When the recoil ejection of HfCl3 from the surface of clean amorphous HfO2 after replacing O with 2 Cl at 7.5 nm⁻² (kick along the outward normal to the group HfCl3 as a whole, which has 3 Hf-Cl bonds to the surface and whose Hf lies 1.39 Å below the highest atom, 1.19 nm² cell at 0 K, one trajectory after a recoil of 4.456 eV, the departing fragment being the kicked atoms with any ligands that hung on them, less any that have broken away) is calculated with r²SCAN molecular dynamics (remark: a learned potential made the glass), the magnetic moment within the departing fragment's atomic spheres (at 266.04 fs) is 0.00 μB, the magnetic moment within the departing fragment's atomic spheres (at 317.03 fs) is 0.00 μB, the magnetic moment within the departing fragment's atomic spheres (at 377.03 fs) is 0.00 μB, the magnetic moment within the departing fragment's atomic spheres (at 437.03 fs) is 0.00 μB, the magnetic moment within the departing fragment's atomic spheres (at 497.03 fs) is 0.00 μB and the magnetic moment within the departing fragment's atomic spheres (at 560.03 fs) is 0.00 μB.
When the recoil ejection of AlF2 from the surface of amorphous Al2O3 bearing OH, reconstructed and then loaded with 1.8 HF per square nanometre (kick along the outward normal to the group AlF2 as a whole, which has 2 Al-O bonds to the surface and whose Al lies 1.68 Å below the highest atom, 1.11 nm² cell at 0 K, one trajectory after a recoil of 18.77 eV, the departing fragment being the kicked atoms with any ligands that hung on them, less any that have broken away) is calculated with r²SCAN molecular dynamics (remark: may be off, as the trajectory didn't conserve energy well; a learned potential made the glass), the magnetic moment within the departing fragment's atomic spheres (at 62.96 fs) is 0.00 μB, the magnetic moment within the departing fragment's atomic spheres (at 76.46 fs) is 0.00 μB, the magnetic moment within the departing fragment's atomic spheres (at 94.43 fs) is 0.05 μB, the magnetic moment within the departing fragment's atomic spheres (at 141.91 fs) is 0.00 μB and the magnetic moment within the departing fragment's atomic spheres (at 256.81 fs) is 0.00 μB.